## gaseous Mg(thd)2, name: bis(2,2,6,6-tetramethyl-3,5-heptanedionato)magnesium
ωB97X-D3(BJ) results
Hirshfeld charge on Mg: 0.57 e
Hirshfeld charge on each 2,2,6,6-tetramethyl-3,5-heptanedionato ligand: -0.29 e

## amorphous TiO2 with 4.1 OH per nm², reaction O-H* + MoO2Cl2 → O-MoO2Cl* + HCl at a full inhibitor layer of trimethoxy(propyl)silane (bound by Si(nPr)(OMe)3 + H* → SiC5H13O2* + CH4O; 2.0 per nm²), 1.46 nm² cell
ωB97M-V//r2SCAN+rVV10 results
remark: not checked against measurements; from a constrained structure, not a true saddle; one patch of a glass that a learned potential made; the products lie above the transition state
energy of the transition state with respect to the separated reactants: -0.56 eV
change in transition-state energy due to the inhibitor (inhibited − uninhibited, most favorable site on each): 0.22 eV

## alpha-SnO in P4/nmm, interstitial Mg
DD-RSH-CAM results
remark: a lower state may be missing; a further charge may be stable; a charge may not be stable; this method missed its lab check
highest stable charge state: 2 e

## Ge–Si bond cleavage in GeH$_2$(SiH$_3$)-SiH$_3$ (a cluster model of SiGe) by HF in aqueous solution, 3 further explicit waters, etchant at 1 mol/L, direct path with no adduct
PBE0-D3(BJ)/SMD//B3LYP-D4 results
remark: this method missed its lab check; ωB97M-V's barriers for Ge and SiGe are far above those from measured etch rates
ΔG‡ at 25 °C (maximum rise in G from the reactants or any prior minimum): 172.6 kJ mol⁻¹
log10 of the pseudo-first-order Eyring rate constant per bond in s⁻¹ at 25 °C and 1 mol/L etchant: -17.4

## single gas-phase pair of neutral Ar and Y atoms, lowest electronic state found, spin-unrestricted
scalar-relativistic CCSD(T) results
remark: unlike r2SCAN's
net number of unpaired electrons at 1.2 Å: 1

## bare Mo(110) slab, reaction MoO2Cl2 → MoOCl2* + O* at a full inhibitor layer of acetylacetone (enol) (bound by Hacac → C5H7O2* + ½ H2; 3.3 per nm²), 1.54 nm² cell, gas at 10 Pa
transition-state theory on r2SCAN+rVV10 results
remark: not checked against measurements; from a constrained structure, not a true saddle; the adsorbed precursor is ionized, so this holds only at about one per cell; the inhibitors move aside, over an unknown barrier; the product can fall back, so it assumes a further step that takes 1 s; the top may be a constrained point on the way into the layer; with estimated vibrations
log₁₀ of the net reaction rate per surface site (s⁻¹) at 250 °C, side reactions ignored: 2.8
log₁₀ of the net reaction rate per surface site (s⁻¹) at 400 °C, side reactions ignored: 1.6
log₁₀ of the net reaction rate per surface site (s⁻¹) at 550 °C, side reactions ignored: -1.0

## clean (10$\bar{1}$0)-oriented AlN surface, reaction In (adatom) + Al (top layer) → In (top layer) + Al (adatom) (incorporation of an adatom), 1.23 nm² cell
r2SCAN+rVV10 results
remark: includes a rearrangement of the surface
Bader charge of the In atom (in the top layer): 0.67 e

## gas-phase dissociation TiCl(OEt) → Ti(OEt) + Cl
PBE0-D3(BJ)//ωB97X-D3(BJ) results
remark: not checked against measurements; a ground state's spin is unsure
energy required to break the bond at T = 0 K: 5.22 eV

## a-InGaO (In:Ga = 1:2), In atom (with a share of the trapped electrons; neighbours O at 2.22, 2.27, 2.29, 2.31, 2.35 and 2.44 Å; nearest metal Ga at 2.62 Å; 2.78 Å from the defect) at interstitial H (charge -1; as a hydroxyl; nearest metals Ga at 2.3 Å, Ga at 2.6 Å, Ga at 2.7 Å, In at 2.8 Å and Ga at 3.1 Å)
HSE06 ΔSCF on r2SCAN geometries results
remark: not checked against measurements; a learned potential made the glass; metals trap two of the electrons, and in HSE06 such forms are almost never as stable as charge +1; includes a lasting rearrangement of the glass; without the cell's charged background, about 0.2 eV higher per unit of positive charge
In 3d core-level shift (CLS) from the mean In binding energy in the pristine film: -0.49 eV

## magnesium substituting for aluminum at the 180-degree domain wall on (10$\bar{1}$0) in wurtzite AlN, the zigzag inversion boundary IDB*, at +2% biaxial strain across the polar axis, charge -1, one defect per 93 Å² of wall, wall moving held flat
HSE06 on r2SCAN+rVV10 geometries results
remark: not checked against measurements
domain-wall motion barrier without the defect, for the same wall area: 2.491 eV

## gas-phase dissociative electron attachment e⁻ + CF2=CFCH=CH2 → CH2CCFCF2⁻ + H, parent molecule: 1,1,2-trifluoro-1,3-butadiene
r2SCAN-D4//ωB97X-D3(BJ) results
remark: not checked against measurements
thermochemical threshold E$_{th}$(0 K): 2.98 eV

## Si0.5Ge0.5(100), with OH on each dimer's Si and H on its Ge, on alternate sides of the row, band of the Ge-H stretch of GeH bonded to Ge and two Si (mixed with the Ge-H stretch of GeH bonded to two Ge and Si; 2 modes per cell), 1.2 nm² cell
r2SCAN+rVV10 results
remark: one random arrangement of the alloy
lowest harmonic frequency in the band: 2035 cm-1
ν̃_harm of the band's highest-wavenumber component: 2047 cm-1

## single gas-phase pair of neutral Cr and Ba atoms, lowest electronic state found, relative to the separate atoms
scalar-relativistic PBE0 results
remark: not checked against measurements
pair potential V(r) at r = 0.7 Å: 643.6 eV
pair potential V(r) at r = 0.8 Å: 402.8 eV
pair potential V(r) at r = 0.9 Å: 254.1 eV
pair potential V(r) at r = 1 Å: 159.2 eV
pair potential V(r) at r = 1.1 Å: 103.0 eV
pair potential V(r) at r = 1.2 Å: 68.07 eV

## quartz (SiO$_2$) in P3$_2$21, native O interstitial, net spin 1 μB at charge -1 and 0 μB at charge -2, in a metastable form at charge -1
DFT (r2SCAN) results
remark: from an extrapolated curve; such barriers missed their lab check, and real ones can be far lower
ΔE$_b$ for hole capture, q = -2 (classical, from potential energy curves along the configuration coordinate): 0.92 eV

## t-HfO$_2$, Si atom occupying an O lattice site, with the pure elements as reservoirs
hybrid DFT (HSE06) results
remark: an unsure finite-size correction; not checked against measurements
defect formation energy at mid-gap: 1.46 eV
favored charge state for the Fermi level at the gap center: 6 e
E$_{form}$ at the VBM (q = +6): -17.48 eV

## bare Pt(111), Ru atom (in O3Ru; bonded to 3 O, and to Pt of the surface) of the adsorbed product of the step RuO4 → RuO3* + O*, coverage 0.94 per nm²
r2SCAN ΔSCF on r2SCAN+rVV10 geometries results
remark: its lab check passed, but had no case like this; the program warned about the relaxation's electronic state; its calibration, in a metal, may not carry over; the product may have lower forms; less sure for a transition metal in a compound
E$_B$(Ru 3d5/2) (E$_F$ = 0, calibrated to one experimental line): 282.27 eV